{"compound": "Ru₂Co₂Ag", "space_group": "I4mm", "system": "lattice fixed to that of Ru₂Co₂Cu", "method": "PET-OMat-S (machine-learned potential)", "bulk modulus B [GPa]": 308}
{"compound": "BaPdGa₆", "space_group": "P4/mmm", "method": "PET-OMAD-S (machine-learned potential)", "bulk modulus B [GPa]": 64}